Calculated properties

According to DFT-PBE, NaNbB₄ (Cmmm) has a heat of formation of 0.03 eV per atom.

At the PBE0 level, cubic perovskite RbHgF₃ (Pm3̄m) shows a theoretical VBM–CBM gap of 3.08 eV.

At the r2SCAN+rVV10 level, MgGaSe2Br (P63mc) shows a net magnetic moment μ of 0.00 μ_B/atom.

According to DFT-PBE, YScS₃ (Pnma) has a net magnetic moment μ of 0.00 μ_B/atom.

According to DFT-r2SCAN, Na₄CdAs₂ (R3̄m) has a clamped-ion permittivity ε_∞ computed with the r2SCAN functional of 5.86.

At the r2SCAN+rVV10 level, MnFe₂Cl₇ (P1̄) shows a theoretical VBM–CBM gap of 0.36 eV.

At the PBEsol+U+V (U and V by linear response) level, cubic perovskite TlMnCl₃ (Pm3̄m) (element: Mn) shows a largest atomic magnetic moment from PBEsol+U+V of 4.45 μ_B.

At the r2SCAN+U level, Mn₇Al₂O₁₀ (P1) shows a heat of formation of -2.27 eV per atom.